First-principles data

PET-OMat-S (machine-learned potential) predicts that a sheet of CrOCl (+0.5% uniaxial strain in its plane, at right angles to a shortest lattice vector) has an energy relative to the unstrained structure of 0.282 meV atom⁻¹ and a uniaxial stress as force per unit width (positive for tension) of 0.814 N/m. PET-MAD-S 1.6+D3(BJ) (machine-learned potential) gives ε-FeSi (P213) (+3% uniaxial strain along [110]) an energy relative to the unstrained structure of 9.541 meV atom⁻¹ and a uniaxial stress (tension positive) of 9.534 GPa. r2SCAN+D4 gives AgMg2F5 (Cmcm, #63) ((001) plane strained biaxially by +1%) an energy relative to the unstrained structure of 1.028 meV atom⁻¹ and an avg. in-plane stress (+ = tension) of 1.339 GPa. DFT-PBEsol predicts that Al2In2NAs3 (Amm2, #38) (under +2.25% shear between [100] and [001]) has an energy relative to the unstrained structure of 1.233 meV atom⁻¹ and a σ_shear of 0.824 GPa. rMS-RPBEl gives Sr2Cs2PAs (P4mm, #99) ((001) plane strained biaxially by -1.5%) an energy relative to the unstrained structure of 2.008 meV atom⁻¹ and an avg. in-plane stress (+ = tension) of -0.486 GPa. DFT-PBEsol gives Zn5Hg3S6Te2 (P3m1, #156) (ε_[0001] = -1%, uniaxial) an energy relative to the unstrained structure of 0.659 meV atom⁻¹ and a uniaxial stress (tension positive) of -0.892 GPa. PET-OMat-S (machine-learned potential) predicts that stannite CdCu2GeTe4 (ε_[001] = -1%, uniaxial) has an energy relative to the unstrained structure of 0.266 meV atom⁻¹ and a uniaxial stress (tension positive) of -0.294 GPa. PET-OMat-S (machine-learned potential) gives InLaS2 (R-3m, #166) ((0001) plane strained biaxially by -1.5%) an energy relative to the unstrained structure of 3.012 meV atom⁻¹ and an avg. in-plane stress (+ = tension) of -1.109 GPa. DFT-PBEsol gives MnCu4Al5 (P4/mmm) (-2.25% biaxial strain in the (100) plane) (remark: doubtful) an energy relative to the unstrained structure of 5.712 meV atom⁻¹. SevenNet-0+D3(BJ) (machine-learned potential) predicts that HfCe2O6 (P-3m1, #164) (ε_[0001] = -3%, uniaxial) has an energy relative to the unstrained structure of 6.175 meV atom⁻¹ and a uniaxial stress (tension positive) of -5.291 GPa. PET-OMat-S (machine-learned potential) predicts that orthorhombic perovskite lead zirconate (Pbam, #55) ((001) plane strained biaxially by +3%) has an energy relative to the unstrained structure of 14.27 meV atom⁻¹ and an avg. in-plane stress (+ = tension) of 4.531 GPa. PET-OMat-S (machine-learned potential) gives cubic zirconium nitride (under +2.25% shear between [001] and [110]) an energy relative to the unstrained structure of 1.907 meV atom⁻¹ and a σ_shear of 2.247 GPa. EAM (force field) gives A15 AlMo3 ((111) plane strained biaxially by +2.25%) an energy relative to the unstrained structure of 17.30 meV atom⁻¹ and an avg. in-plane stress (+ = tension) of 7.456 GPa. DFT-r2SCAN gives silica (I4_1/amd, #141) (ε_[100] = -0.5%, uniaxial) an energy relative to the unstrained structure of 0.193 meV atom⁻¹ and a uniaxial stress (tension positive) of -0.619 GPa. MACE-MPA-0 (machine-learned potential) gives Mg2PN3 (Cmc2_1, #36) ((100) plane strained biaxially by -1.2%) an energy relative to the unstrained structure of 2.671 meV atom⁻¹ and an avg. in-plane stress (+ = tension) of -3.227 GPa. PET-OMat-S (machine-learned potential) predicts that Hg2Sr3P4 (C2/m, #12) ((010) plane strained biaxially by +3%) has an energy relative to the unstrained structure of 11.47 meV atom⁻¹ and an avg. in-plane stress (+ = tension) of 2.348 GPa. MACE-MPA-0 (machine-learned potential) predicts that SnIn5Ru6 (Cmmm, #65) ((001) plane strained biaxially by +1%) has an energy relative to the unstrained structure of 2.484 meV atom⁻¹ and an avg. in-plane stress (+ = tension) of 2.336 GPa. DFT-r2SCAN predicts that Sn2Si5C (I-4) (+3.6% biaxial strain in the (001) plane, other dimensions held) has an energy relative to the unstrained structure of 32.17 meV atom⁻¹ and an avg. in-plane stress (+ = tension) of 6.710 GPa. MACE-MPA-0 (machine-learned potential) gives AlGa2Ni4Lu (R-3m, #166) ((10-10) plane strained biaxially by -0.5%) an energy relative to the unstrained structure of 0.225 meV atom⁻¹ and an avg. in-plane stress (+ = tension) of -0.518 GPa. GFN1-xTB (tight binding) predicts that ZrW2MoSe3S5 (Pm) (+1% uniaxial strain along [100]) (remark: doubtful: it relaxed to a cell whose proportions differ from the given one's by over 8%) has an energy relative to the unstrained structure of 0.621 meV atom⁻¹ and a uniaxial stress (tension positive) of 1.146 GPa. PET-OMAD-S (machine-learned potential) gives ordered Si0.5Ge0.25Sn0.25 (Pmm2, #25) (+4.5% biaxial (001) strain at constant perpendicular cell length) an energy relative to the unstrained structure of 40.63 meV atom⁻¹ and an avg. in-plane stress (+ = tension) of 5.506 GPa. DFT-r2SCAN gives ordered Cd0.2Zn0.8O (Immm, #71) (+4.5% [010] uniaxial strain, lateral dimensions fixed) an energy relative to the unstrained structure of 13.35 meV atom⁻¹ and a uniaxial stress (tension positive) of 8.306 GPa. DFT-r2SCAN predicts that gallium antimonate (C2/m, #12) (under +1.5% shear between [010] and [001]) has an energy relative to the unstrained structure of 0.497 meV atom⁻¹ and a σ_shear of 0.780 GPa. PET-MAD-S 1.6+D3(BJ) (machine-learned potential) gives monoclinic aluminum niobate (ε_[010] = +0.75%, uniaxial) an energy relative to the unstrained structure of 0.588 meV atom⁻¹ and a uniaxial stress (tension positive) of 2.095 GPa.